DFT results

formula  space group  system  method  remark  conduction-band effective mass [m0]
CdZn2S3  P3m1, #156  +1.6% biaxial strain parallel to (11-20)  GLLB-SC  -  0.19
Zr2Pd2AlSb  I-42d, #122  -  PBEsol  doubtful  0.58
Ba4PBiO  I4mm, #107  -  r2SCAN  -  0.26
ZnAgCl3  P-31m  -  r2SCAN+D4  -  0.35
CaSn3PbS5  Imm2, #44  -  r2SCAN+rVV10  doubtful: the gap is so narrow that the bands may be inverted  0.20
LiGaSSe  I212121, #24  -  r2SCAN+SOC  -  0.32
Rb6OTe2  P-3m1  -  r2SCAN  -  0.31
Al2TeSe4  I4/m  -  TASK  -  0.70